First-principles data

Calculations on a loss peak (mostly the O-H stretch of weakly hydrogen-bonded OH bonded to Si; the lower in wavenumber of 2 such) in the infrared difference spectrum (after less before, reacting groups only, field normal to the surface, 20 cm-1 line width) of the step O-H* + Si(nPr)Cl3 → O-SiCl3* + C3H8 on hydroxylated α-cristobalite SiO2(101) (single silanols, 4.9 OH/nm²) (1.6 nm² cell) with r2SCAN+rVV10 (remark: such values missed their lab check in r2SCAN+rVV10; the product may have lower forms) yield a harmonic frequency ω of 3697 cm^-1.